Computed values

r2SCAN predicts that KRhNpS3 in Cmcm has a formation energy per atom of -1.39 eV per atom. r2SCAN+rVV10 gives Ba6RhIr in C2/m a formation energy per atom of -0.17 eV per atom. r2SCAN predicts that Co2Zn3Si in Fd-3m has a formation energy per atom of -0.20 eV per atom. r2SCAN+U predicts that CsCeBr4 in Cmcm has a formation energy per atom of -2.17 eV per atom. r2SCAN gives SrHfIr2Al in I-4m2 a formation energy per atom of -0.80 eV per atom. r2SCAN predicts that MgPdPt in Pnma has a formation energy per atom of -0.60 eV per atom. r2SCAN+U predicts that BaGd2Mn2O7 in P4_2/mnm has a formation energy per atom of -3.00 eV per atom. r2SCAN+rVV10 gives Ca8As5Se in I-4 a formation energy per atom of -1.50 eV per atom. r2SCAN gives NiPdZnGa in P4mm a formation energy per atom of -0.44 eV per atom. r2SCAN predicts that Sc3Rh in Pnma has a formation energy per atom of -0.55 eV per atom. r2SCAN+rVV10 gives C2H5N9O in P21/c a formation energy per atom of -0.06 eV per atom. r2SCAN+rVV10 gives Cs2RbUSe4 in P2/m a formation energy per atom of -1.46 eV per atom. r2SCAN predicts that Hf2ZrFeIr2Al3 in Cm has a formation energy per atom of -0.76 eV per atom. r2SCAN gives Li2AuNpO6 in C2/m a formation energy per atom of -1.96 eV per atom. r2SCAN+rVV10 predicts that Tl2ZrBr2Cl4 in C2/m has a formation energy per atom of -1.67 eV per atom. r2SCAN+rVV10 predicts that Rb2Ba3US6 in C2/m has a formation energy per atom of -2.02 eV per atom. r2SCAN predicts that NdAu3Al7 in R-3c has a formation energy per atom of -0.57 eV per atom. r2SCAN predicts that Hf4FePd15 in P4/mmm has a formation energy per atom of -0.74 eV per atom. r2SCAN gives Zr2CuAu3Al2 in P3m1 a formation energy per atom of -0.55 eV per atom. r2SCAN predicts that AgRhMo2O8 in P-3m1 has a formation energy per atom of -1.57 eV per atom. r2SCAN gives YSc2Ga6 in P6/mmm a formation energy per atom of -0.63 eV per atom. r2SCAN predicts that Zr3Al in P63/mmc has a formation energy per atom of -0.30 eV per atom. r2SCAN gives Gd2Ir2Cu in Immm a formation energy per atom of -0.66 eV per atom. r2SCAN gives NpAm2O6 in P-3m1 a formation energy per atom of -3.32 eV per atom.